Computed values

monoclinic Cd4ZnSeTe4 (Cm), (0 1 0) face, 4.5 Å film by MS0 → calculated smallest direct gap 2.239 eV